DFT results

Q: What does DFT-r2SCAN give for Nb11O13 in P4/mmm?
A: The rigidity modulus is 128 GPa and the Young's modulus is 327 GPa.

Q: What does r²SCAN+rVV10 give for BaCa2P2 in P-3m1?
A: The rigidity modulus is 25 GPa and the Young's modulus is 63 GPa.

Q: What does r²SCAN+U+rVV10 give for Cr2SiO4 in Fddd?
A: The rigidity modulus is 69 GPa and the Young's modulus is 176 GPa.

Q: What does DFT-r2SCAN give for perovskite CaIrO3?
A: The rigidity modulus is 71.5 GPa and the Young's modulus is 191 GPa.

Q: What does DFT-r2SCAN give for Cr2Ru3Al in P-3m1?
A: The rigidity modulus is 111 GPa and the Young's modulus is 286 GPa.

Task: estimate the DFT-r2SCAN result for Ti3CrO in Pm-3m.
Answer: rigidity modulus 50 GPa and Young's modulus 135 GPa

Task: estimate the r²SCAN+U result for Mn2TiO4 in Imma.
Answer: rigidity modulus 54 GPa and Young's modulus 146 GPa

Q: What does DFT-r2SCAN give for tetragonal SiS2 in I-42d?
A: The rigidity modulus is 22 GPa and the Young's modulus is 53 GPa.

Q: What does DFT-r2SCAN give for NaSbN2 in I-42d?
A: The rigidity modulus is 35 GPa and the Young's modulus is 91 GPa.

Q: What does DFT-r2SCAN give for Sm2MoMn3Si4 in P-4m2?
A: The rigidity modulus is 59 GPa and the Young's modulus is 149 GPa.

Q: What does r²SCAN+rVV10 give for Tl4SnS3 in P21/c?
A: The rigidity modulus is 7 GPa and the Young's modulus is 18 GPa.

Q: What does r²SCAN+rVV10 give for Ag23Cd15Zn6S9 in P-4m2?
A: The rigidity modulus is 28 GPa and the Young's modulus is 75 GPa.

Q: What does DFT-r2SCAN give for MnRu3Si6 in P-4c2?
A: The rigidity modulus is 116 GPa and the Young's modulus is 289 GPa.

Task: estimate the r²SCAN+rVV10 result for MgVSe2 in Pmma.
Answer: rigidity modulus 47 GPa and Young's modulus 117 GPa

Q: What does DFT-r2SCAN give for Rb2GeF6 in Immm?
A: The rigidity modulus is 7 GPa and the Young's modulus is 20 GPa.

Task: estimate the r²SCAN+U result for MgV3Si2O8 in Cmcm.
Answer: rigidity modulus 111 GPa and Young's modulus 282 GPa

Task: estimate the DFT-r2SCAN result for V4Mo9N14 in P63/m.
Answer: rigidity modulus 232.8 GPa and Young's modulus 562 GPa

Task: estimate the DFT-r2SCAN result for Sc3GeSe2 in Immm.
Answer: rigidity modulus 57 GPa and Young's modulus 140 GPa

Q: What does DFT-r2SCAN give for MgCd3S4 in I-42m?
A: The rigidity modulus is 18 GPa and the Young's modulus is 49 GPa.

Task: estimate the r²SCAN+U+rVV10 result for CoMoTeO6 in P21212.
Answer: rigidity modulus 36 GPa and Young's modulus 92 GPa

Q: What does r²SCAN+rVV10 give for delafossite LaCuO2 in R-3m?
A: The rigidity modulus is 26 GPa and the Young's modulus is 72 GPa.

Q: What does DFT-r2SCAN give for V12Ni3Ga4N4S in R3?
A: The rigidity modulus is 131 GPa and the Young's modulus is 331 GPa.

Task: estimate the DFT-r2SCAN result for MnNi2 in I4/mmm.
Answer: rigidity modulus 84 GPa and Young's modulus 216 GPa

Task: estimate the r²SCAN+U result for Li2V(PO4)F2 in Pna21.
Answer: rigidity modulus 41 GPa and Young's modulus 102 GPa

Q: What does DFT-r2SCAN give for Zr2WMn2Fe in Cmcm?
A: The rigidity modulus is 74 GPa and the Young's modulus is 186 GPa.

Task: estimate the DFT-r2SCAN result for AlCr3S4 in Pm-3m.
Answer: rigidity modulus 52 GPa and Young's modulus 133 GPa

Q: What does DFT-r2SCAN give for YCu2 in Imma?
A: The rigidity modulus is 18 GPa and the Young's modulus is 52 GPa.

Q: What does r²SCAN+rVV10 give for C14 Laves phase NbFe2?
A: The rigidity modulus is 95 GPa and the Young's modulus is 243 GPa.

Q: What does r²SCAN+U give for Cu4FeAl3O8 in R-3m?
A: The rigidity modulus is 73 GPa and the Young's modulus is 194 GPa.

Q: What does DFT-PBEsol give for NaLa2Nb6W3Te3O36 in P-3m1?
A: The rigidity modulus is 76 GPa and the Young's modulus is 169 GPa.

Task: estimate the DFT-PBEsol result for Nb3Fe2Co4Al3 in P-3m1.
Answer: rigidity modulus 94 GPa and Young's modulus 246 GPa

Task: estimate the DFT-r2SCAN result for NbMn2GaC2 in P63/mmc.
Answer: rigidity modulus 112 GPa and Young's modulus 277 GPa